Computed values

With TASK, we obtain for an extra hydrogen atom in an interstitial position near the (001) Si/SiO2 boundary (atomistic model 2) (0.1 Å into the Si from interface 2, bonded to 2 Si at charge +1, bonded to 1 Si at charge -1) (remark: one site in one model; includes a wider rearrangement of the stack; the same calculation in HSE06 missed its lab check) a thermodynamic charge-state transition energy (+1/0) from the top of the silicon valence band of 0.59 eV.
Calculations on interstitial O near the interface of Si4O5N2 on Si(001) (5.0 Å into the amorphous Si4O5N2 from interface 2, bonded to 1 N + 1 Si at charge 0, bonded to 2 Si at charge -2) with HISS (remark: one site in one model; its depth differs with its charge; the same calculation in HSE06 missed its lab check) yield a thermodynamic charge-state transition energy (0/-2) from the top of the silicon valence band of 0.83 eV.